We ran PBEsol on HSE06 geometries on Ge(Al)–Mg(Al) in AlN (aluminum nitride) (charge +1, spin 1/2, about Cs symmetry, nucleus: Al with 4 N at 1.87 to 1.91 Å, 1.91 Å from the atom with the most spin) (remark: the isotropic part lacks core polarization) and found that its a_iso(²⁷Al) is -15.3 MHz and its axial part b of the aluminum-27 hyperfine interaction (A∥ = A_iso + 2b) is 0.63 MHz.